First-principles data

r2SCAN-D4//ωB97X-D3(BJ) gives the gas-phase dissociative ionization e⁻ + Ru(CO)3(CNMe) → Ru(CO)2(CNMe) + CO⁺ + 2 e⁻ (CNMe: methyl isocyanide) (remark: not checked against measurements) an Eth (thermochemical, 0 K) of 15.87 eV. PBE0-D3(BJ)//ωB97X-D3(BJ) gives the gas-phase dissociative electron attachment e⁻ + Co(acac)2 → Co(acac) + acac⁻ (acac: acetylacetonato) (remark: not checked against measurements) an Eth (thermochemical, 0 K) of 1.92 eV. r2SCAN-D4//ωB97X-D3(BJ) gives the WCl2Br⁺ + Br + 2e⁻ channel in electron ionization of gaseous WCl2Br2 (remark: not checked against measurements; a ground state's spin is unsure) an Eth (thermochemical, 0 K) of 11.42 eV. CCSD(T)//ωB97X-D3(BJ) gives the gas-phase dissociative ionization e⁻ + PO(OMe)2 → PO(OMe) + OCH3⁺ (rearranged) + 2 e⁻ (remark: not checked against measurements) an Eth (thermochemical, 0 K) of 9.00 eV. B2GP-PLYP-D3(BJ)//ωB97X-D3(BJ) gives the gas-phase ion-pair formation e⁻ + PH(NMe2) → P(NMe2)⁺ + H⁻ + e⁻ (remark: not checked against measurements) an Eth (thermochemical, 0 K) of 9.37 eV. CCSD(T)//ωB97X-D3(BJ) predicts that Br⁻ formation from gas-phase TiBr by electron attachment with loss of atomic Ti (remark: not checked against measurements; a ground state's spin is unsure) has an Eth (thermochemical, 0 K) of 0.31 eV. PBE0-D3(BJ)//ωB97X-D3(BJ) gives the gas-phase ion-pair formation e⁻ + Ru(CO)4(NCMe) → Ru(CO)3(NCMe)⁻ + CO⁺ + e⁻ (NCMe: acetonitrile) (remark: not checked against measurements) an Eth (thermochemical, 0 K) of 14.44 eV. CCSD(T)//ωB97X-D3(BJ) predicts that dissociative electron attachment to gas-phase SiHFCl2 yielding Cl⁻ and SiHFCl (remark: not checked against measurements) has an Eth (thermochemical, 0 K) of 1.36 eV.